Simulation summary

Crystal	System	Functional	Remark	Result
(0001) surface of β-Si$_{3}$N$_{4}$ terminated by Cl (6.0 nm⁻²) and NH (6.0 nm⁻²)	etch step (*N)2(*NH)SiCl + HF(g) + NH3(g) → (*N)2SiClF + *NH2 + NH3(g) (HF breaking the Si-N back bond (to *NH), with NH3 as the proton's relay), supercell cross-section 1.50 nm²	HSE06-D3(BJ)//r²SCAN+rVV10 with a ωB97M-V cluster correction	r2SCAN+rVV10 missed its lab check on barriers; other bonds change too; the path runs on past a lower adduct; the saddle may be that of another motion	E$_{TS}$ − E$_{intermediate}$ 2.58 eV; transition state energy E$_{TS}$ referenced to the free reactants 1.22 eV; reverse activation energy from an intermediate 1.49 eV; largest forward energy span between any two states of the reaction profile, including desorption 2.79 eV
α-cristobalite SiO2(101) with 4.9 single silanols per nm²	reaction O-H* + SiH3(NEt2) → O-SiH3* + HNEt2 (first ligand exchange), 1.63 nm² cell	HSE06-D3(BJ)//r²SCAN+rVV10 with a ωB97M-V cluster correction	r2SCAN+rVV10 missed its lab check on barriers	intrinsic activation energy (adsorbed state to transition state) 0.26 eV; transition state energy E$_{TS}$ referenced to the non-interacting reactants -0.55 eV; reverse activation energy relative to the adsorbed products 0.88 eV; maximum rise in energy from any state to a later one on the full reaction and desorption profile 0.72 eV
hydroxylated monoclinic-phase HfO$_{2}$ (-111), OH site density 2.3 per nm² terminal plus 2.3 per nm² bridging	reaction O-H* + CoCp(CO)2 → O-Co(CO)2* + CpH (first ligand exchange), periodic surface cell, 1.31 nm²	HSE06-D3(BJ)//r²SCAN+rVV10	r2SCAN+rVV10 missed its lab check on barriers; a spin crossing wasn't calculated; its electronic state is in doubt; the barrier may be largely the molecule's release from another site	energy barrier from a local minimum to a saddle point, largest along the path 1.38 eV; relative energy of the transition state (zero = separated reactants) 0.32 eV; reverse activation barrier, largest minimum-to-saddle rise 0.44 eV
α-Al$_{2}$O$_{3}$(0001), hydroxylated, 15.3 bridging OH groups/nm²	reaction O-H* + VOCl3 → O-VOCl2* + HCl (first ligand exchange), periodic surface cell, 1.37 nm²	ωB97M-V//r²SCAN+rVV10	r2SCAN+rVV10 missed its lab check on barriers; a higher saddle may lie on the way; the saddle covers only a later part of the step	activation energy from the start of the reaction path 0.32 eV; relative energy of the transition state (zero = separated reactants) -0.54 eV
silicon-rich hydrogenated amorphous silicon nitride (SiN:H) with 13% H (modelled as Si52N56H16)	reaction Si-H + HBr → Si-Br + H2 of one molecule with one Si-H bond, at the bond with the lowest transition state found	r²SCAN on r²SCAN+rVV10 geometries	barely checked against measurements; the glass is a bond-switching model; probably about 0.2 eV too low, to judge by coupled cluster on molecules; the molecule may have easier ways to react	activation barrier ΔE‡ referenced to the molecule's most stable precursor state at the bond 0.32 eV
Si(100)-(2×1), with one Cl on each dimer atom	etch step (*Si)2(*SiCl)SiCl + NH3(g) → (*Si)2(*SiCl)Si(NH2) + HCl(g) (NH3 replacing Cl), 1.18 nm² cell	RPBE//r²SCAN+rVV10	r2SCAN+rVV10 missed its lab check on barriers; a higher saddle may lie on the way; the saddle covers only a later part of the step	barrier height ΔE‡ above the adsorbed pre-reaction complex 0.50 eV
otherwise H-passivated C(110) diamond surface	reaction C2H4(g) → C2H4* (addition to dangling bonds; one C atom bonds to the bare site) at a bare C atom, neighbouring C site occupied by H, cell area 1.07 nm²	HSE06-D3(BJ)//r²SCAN+rVV10	r2SCAN+rVV10 missed its lab check on barriers	ΔE‡ (from the adsorbed state) 0.60 eV; relative energy of the transition state (zero = separated reactants) 0.37 eV; backward reaction barrier 0.51 eV; overall reaction barrier, maximum energy rise from any state to a subsequent state 0.60 eV
hydrogen-terminated 4H-SiC(11-20) surface	reaction NH3(g) + H* → NH2* + H2(g) (exchange with a surface group; the two bonds swap partners) at a surface Si atom, slab area 1.07 nm² per cell	HSE06-D3(BJ)//r²SCAN+rVV10	not checked against measurements	intrinsic activation energy (adsorbed state to transition state) 2.28 eV; transition state energy E$_{TS}$ referenced to the non-interacting reactants 2.09 eV; reverse activation energy relative to the adsorbed products 2.49 eV; maximum rise in energy from any state to a later one on the full reaction and desorption profile 2.28 eV
H-covered InN(0001)	reaction In(CH3)3(g) + H* → In(CH3)2* + CH4(g) (exchange with a surface group; the molecule's C atom bonds to the surface group's H atom, and the rest of the molecule stays on the surface) at a surface In atom, H on three top atoms in four, 1.30 nm² cell	RPBE//r²SCAN+rVV10	not checked against measurements; a carrier lies partly on the slab's underside; other bonds change too	activation energy from the start of the reaction path 1.48 eV; relative energy of the transition state (zero = separated reactants) 1.02 eV
H-saturated Ge(100)-(2×1) dimer surface, one H per dimer atom	reaction Ge-H* + MgCp2 → Ge-C5H5* + MgH(C5H5) (ligand's swap with surface hydrogen), periodic surface cell, 1.28 nm²	ωB97M-V//r²SCAN+rVV10	not checked against measurements; no saddle was found	ΔE‡ (from the adsorbed state) 1.82 eV; maximum uphill energy along the full pathway through desorption, from any state to any later one 1.82 eV
bare bixbyite In2O3(111)	etch step CF3I(g) → CF3 (on 1 O) + I (on 3 In) (CF3I breaking its C-I bond), 1.78 nm² cell	r²SCAN+rVV10	not checked against measurements	barrier height ΔE‡ above the adsorbed pre-reaction complex 1.31 eV; transition state energy E$_{TS}$ referenced to the free reactants 0.45 eV; ΔE‡_rev 4.16 eV; effective barrier (largest energy rise from an earlier to a later state along the pathway) 1.31 eV
InAs (110) surface, otherwise clean	reaction AsH2C(CH3)3(g) + Cl* → AsHC(CH3)3* + HCl(g) (exchange with a surface group; the molecule's H atom bonds to the surface group's Cl atom, and the rest of the molecule stays on the surface) at a surface In atom, neighbouring As site occupied by H, cell area 1.57 nm²	ωB97M-V//r²SCAN+rVV10	not checked against measurements; a lower path may exist; no saddle was found; the barrier may be largely the molecule's release from another site	ΔE‡ (from the adsorbed state) 1.89 eV
non-crystalline InGaZnO$_{4}$	reaction Zn-O + H2S → Zn-SH + H-O of one molecule with one Zn-O bond, at the bond giving the lowest saddle point located	PBE0-D3(BJ) on r²SCAN+rVV10 geometries	barely checked against measurements; a learned potential made the glass; probably about 0.2 eV too low, to judge by coupled cluster on molecules; the search is unsure in glasses with a metal; the molecule may have easier ways to react; the attacked bond doesn't fully break; includes the molecule's move from another atom, where it may react more easily	activation barrier ΔE‡ referenced to the molecule's most stable precursor state at the bond 0.19 eV
amorphous SiO$_{2}$ containing one OH for every six silicon atoms (simulated as Si$_{36}$O$_{75}$H$_{6}$)	reaction Si-O + H2S → Si-SH + H-O of one molecule with one Si-O bond, at the bond giving the lowest saddle point located	rev-vdW-DF2 on r²SCAN+rVV10 geometries	barely checked against measurements; the glass is a bond-switching model; probably about 0.2 eV too low, to judge by coupled cluster on molecules	activation barrier ΔE‡ referenced to the molecule's most stable precursor state at the bond 1.22 eV
otherwise clean AlAs(110)	reaction PH2* → PH* + H* (decomposition of an adsorbed fragment; the group's H moves to a surface Al atom that is two bonds from its site, and its P atom bonds to a surface As atom that is three or more bonds from its site) at two bonded surface atoms (Al-PH2 and As-H), 1.36 nm² cell	rev-vdW-DF2//r²SCAN+rVV10	r2SCAN+rVV10 missed its lab check on barriers; a lower path may exist	activation energy 1.45 eV; ΔE‡_rev 0.85 eV